Within rev-vdW-DF2//r²SCAN+rVV10, the reaction SiH2Cl* → SiH2* + Cl* (decomposition of an adsorbed fragment; the group's Cl moves to a surface Ge atom that is three or more bonds from its site, and its Si atom bonds to a surface Ge atom that is two bonds from its site) at the two atoms of one dimer (Ge-SiH2Cl and Ge-Cl) on otherwise clean Ge(001)-2×1 with an in-plane strain of +1.5% (2.64 nm² cell) (remark: r2SCAN+rVV10 missed its lab check on barriers; a state with two lone dangling bonds may have a lower, spin-polarized form; may be too high, as neighbouring dimers tilt alike at a saddle) is found to have a reaction barrier of 0.96 eV and a reverse barrier height E_b,rev of 0.34 eV.
A Zn atom (bonded to 4 O; 3.61 Å from the defect) at an O vacancy holding two H (charge +2; as one H on metal and a hydroxyl; the missing O was bonded to 2 In and 2 Zn; nearest metals Zn at 1.9 Å, Zn at 1.9 Å, In at 2.6 Å, In at 2.9 Å and Zn at 3.3 Å) in In-Zn-O in the amorphous phase (In:Zn at. ratio 1:5) was studied in DFT (r2SCAN) (remark: such values missed their lab check; a learned potential made the glass), where its zinc-67 quadrupolar coupling C_Q equals -10.3 MHz and its electric field gradient asymmetry parameter equals 0.74.
HCOOH on the (321) surface of molybdenum precovered with 1.2 C6H6 species per nm² (1.67 nm² cell) was studied in RPBE//rev-vdW-DF2 (remark: the same calculation in rev-vdW-DF2 missed its lab check on clean surfaces; the clean surface's cell may differ in width), where its ΔΔE_ads vs. clean surface (positive = weaker binding) equals -0.01 eV.
Within r²SCAN+rVV10, the reaction Al-O + H2 → Al-H + H-O of one molecule with one Al-O bond in a-HfAl2O5 (at one 1.73 Å bond picked for a low product, with the attacked Al bonded to 4 O, and the leaving O to 3 Al at angles of 116° and 125° to the bond) (remark: barely checked against measurements; a learned potential made the glass; probably about 0.2 eV too low, to judge by coupled cluster on molecules; the search is unsure in glasses with a metal; the attacked bond doesn't fully break) is found to have an energy of the transition state with respect to the separated reactants (free molecule and glass) of 1.44 eV and an energy barrier relative to the most stable pre-reaction complex at the bond of 0.97 eV.
Mg on Ga's site next to a vacancy of Ga in β-Ga2O3 [C2/m] (on the Ga site with 4 O neighbours at a mean 1.84 Å and the Ga site with 4 O neighbours at a mean 1.84 Å, net spin 1 μB at charge +1 and 2 μB at charge 0, in a metastable form at charge 0) was studied in DD-r²SCAN (remark: the same atoms are lower as another defect; one charge is never the lowest (negative U); the pair isn't bound at some charges), where its (1+/0) thermodynamic transition level above the valence band edge equals 2.14 eV and its donor ionization energy (1+/0) equals 3.40 eV.
The carbon-titanium pair (C_O–Ti_Hf) in monoclinic hafnium(IV) oxide [P2_1/c] (charge +2, on the O site with 3 Hf at 2.04 to 2.14 Å, atom: O with 1 C at 1.50 Å, 2 Hf at 2.18 to 2.19 Å and 1 Ti at 2.32 Å, 1.5 Å from the defect) was studied in HSE06 ΔSCF on r²SCAN geometries (remark: such values missed their lab check), where its O 1s core-level shift relative to the same site in the perfect crystal equals 1.89 eV and its O 1s binding energy minus its site-averaged value in the defect-free lattice equals 1.63 eV.
Within PBEsol with a finer k-mesh on r²SCAN+rVV10 geometries, the Cr(001)/P4mm-PbTiO3(001)/Cr(001) junction in short circuit (16 cation planes thick, ending in TiO2 below and PbO above, bcc Cr strained to fit the film, abrupt single-domain model, at the bottom electrode) (remark: the same calculation in r2SCAN+rVV10 missed its lab check; carriers spilled into the film in r2SCAN+rVV10, so barriers and fields reflect a pinned band edge, not the interface; sensitive to the k-mesh; includes any change in the interface's bonding) is found to have a change in electron barrier height on polarisation reversal (pointing away from the electrode minus towards it) of 0.47 eV.
Within HSE06 on r²SCAN geometries, an O atom (bonded to 3 In and 1 Zn; 3.81 Å from the defect) at two interstitial H from a split H2 (charge 0; as one H on metal and a hydroxyl; the metals nearest to either H are Zn at 1.6 Å, Zn at 1.7 Å, In at 2.6 Å, Zn at 2.6 Å and In at 2.6 Å) in amorphous In-Zn oxide (In:Zn = 2:1) (remark: such values missed their lab check; a learned potential made the glass) is found to have a C_Q (e²qQ/h) of ¹⁷O of -2.82 MHz.
Osmium diffusing by the vacancy mechanism in metallic silver [Fm-3m] (on Ag's site, paired with a vacancy of Ag) was studied in RPBE on r²SCAN geometries (remark: not checked against measurements), where its activation energy for migration in three dimensions equals 1.38 eV, its energy of the highest solute–vacancy exchange transition state above the lowest-energy solute–vacancy pair equals 1.38 eV and its binding energy of the solute–vacancy pair (positive values mean binding) equals 0.04 eV.
rutile GeO2:Sb (P42/mnm) with Sb_Ge on 4.17% of Ge sites, 1.5×10²¹ cm⁻³ (periodic array of neutral dopants, at the undoped r2SCAN lattice, no spin-orbit coupling) was studied in HSE06 on r²SCAN geometries (remark: not checked against measurements), where its Fermi energy referenced to the CBM (RBA, dopant-free host, same electron density) equals 1.302 eV and its Fermi-level DOS of the undoped crystal in the rigid-band approximation (RBA) at the same electron density n equals 2.2e+21 per eV per cm³.
amorphous Mo2C with one Mo atom replaced by Nb (mean over sites) was studied in DFT (r2SCAN) (remark: not checked against measurements; a learned potential made the glass), where its substitution energy relative to bulk Nb and bulk Mo equals -0.48 eV.
The band of the Hf-O stretch of OH bonded to Hf (one mode per cell) at the reacting site after the step (O)2Hf(NEtMe)2* + H2O → (O)2Hf(NEtMe)(OH)* + HNEtMe (earlier: Hf(NEtMe)4 binds at O-H and loses NEtMe as HNEtMe, then the grafted group loses NEtMe as HNEtMe to another O-H) on OH-terminated amorphous SiO2 (4.1 OH nm⁻²) (1.5 nm² cell) was studied in DFT (PBEsol) (remark: not checked against measurements; one small patch, and a learned potential made the glass; the product may have lower forms; less sure, as it couples to atoms that were held), where its per-cell infrared absorption intensity for light polarized normal to the surface equals 67 km/mol.
The silicon-titanium pair (Si_Zr–Ti_Zr) in monoclinic zirconium(IV) oxide (charge +1, spin 1/2, about C1 symmetry, nucleus: Zr with 7 O at 2.04 to 2.28 Å, 2.18 Å from the atom with the most spin) was studied in hybrid DFT (HSE06) (remark: a lower, rearranged state exists; the isotropic part is numerically unsure by about 3 MHz; the isotropic part lacks core polarization), where its isotropic hyperfine parameter a for zirconium-91 equals 5.79 MHz.
CH3CH2I adsorbed on Ir(111) precovered with 7.8 CO per nm² (1.03 nm² cell) was studied in RPBE//rev-vdW-DF2 (remark: the same calculation in rev-vdW-DF2 missed its lab check on clean surfaces; the layer rearranges into a higher form than its reference, and a lower one may exist), where its adsorption energy E_ads (negative = bound) equals 0.60 eV and its ΔΔE_ads vs. clean surface (positive = weaker binding) equals 0.75 eV.
Within one-shot HSE06 on r²SCAN+rVV10 orbitals and geometries, the 9-cation-layer free-standing (110) slab of NaCl-type GaN (Fm-3m) (bare) (remark: not checked against measurements) is found to have an energy difference between the parent bulk and wurtzite (P63mc), parent minus wurtzite of 971.7 meV per cation.
Within r²SCAN+rVV10 with PBEsol's Born charges and ε∞, the 16-formula-unit anatase TiO2 cell containing 1 substitutional Er_Ti and 1 interstitial H_i (lowest arrangement found, stress-free, space group Pm, the ideal anatase cell's axes a ≤ b, single domain at 0 K and fixed strain) (remark: this method missed its lab check) is found to have a mean static dielectric constant ε_0 of 45.4, a static relative permittivity along the a axis of 54.4, a static permittivity ε_b of 55.2 and a zero-frequency relative permittivity for E ∥ c of 26.7.